Calculated properties

Task: estimate the DFT-HSE06 result for a neutral Sc-on-Al antisite defect (Sc(Al)) in tetragonal YSc₂Al (#123) (32 atoms per supercell).
Answer: density of states within about 0.4 eV of the Fermi level 0.983 states/eV per atom

Q: What does SOGGA11 give for a neutral vacant Ga site (Va(Ga)) (site 2 of 3) in tetragonal Ba₂PdAu₃Ga₄ (#115) (30-atom cell, chemical potentials of the pure elements) (remark: doubtful: it includes the strain energy of another functional's geometry)?
A: The defect formation energy is 1.1 eV.

Q: What does PET-OMat-S (machine-learned potential) give for rhombohedral Co₂PdNi₅ (#160)?
A: The bulk modulus is 184 GPa.

Task: estimate the DFT-PBEsol result for a neutral vacant C site (Va(C)) (site 2 of 3) in trigonal CrHfCN (#156) (48 atoms per supercell).
Answer: density of states within about 0.4 eV of the Fermi level 0.513 states/eV per atom, spin polarisation near the Fermi level 46.20 %, net spin moment of the cell 23.32 μB and largest spin moment on one atom 2.087 μB

Task: estimate the r2SCAN+rVV10 result for I substituting for Te in HfPtSe2Te2 (P-3m1) (1 in 8).
Answer: lattice constant a 3.818 Å, lattice constant c 12.16 Å, mean distance from the doped site to its 3 nearest neighbours 2.926 Å and change in volume per atom 0.629 %

Q: What does DFT-HSE06 give for a neutral vacant Se site (Va(Se)) (site 3 of 4) in trigonal MgPb₂Se₃ (#164) (48 atoms per supercell)?
A: The calculated widest gap near the Fermi level is 0.545 eV and the calculated gap between filled and empty levels is 0.545 eV.

Task: estimate the AM05 result for a neutral vacant S site (Va(S)) in monoclinic Cs₂Al₂P₂S (#12) (35-atom cell, chemical potentials of the pure elements) (remark: doubtful: it includes the strain energy of another functional's geometry).
Answer: defect formation energy 3.3 eV

Q: What does rev-vdW-DF2 give for orthorhombic Sc₅AsSe₄ (#71) (remark: doubtful: it includes the strain energy of another functional's geometry)?
A: The energy of formation is -1.6 eV per atom.

Q: What does HSE03 give for the (11-20) surface plane of rhombohedral InGaAl₃P₅ (#160) (thickness t = 3.9 Å)?
A: The ionization potential is 6.2 eV.

Q: What does DFT (LDA) give for the (110) surface plane of tetragonal Mg₄AgIn₅ (#123) (thickness t = 4.5 Å)?
A: The work function is 3.9 eV.

Task: estimate the CAM-B3LYP result for monoclinic CdHg₆SeTe₂S₄ (#8).
Answer: energy of mixing from CdHg6SeTe6 and CdHg6SeS6 in the Imm2 structure 17.68 meV/atom

Q: What does MACE-MPA-0+D3(BJ) (machine-learned potential) give for monoclinic In₂Ga₄Te₃S₃ (#8)?
A: The bulk modulus is 27 GPa.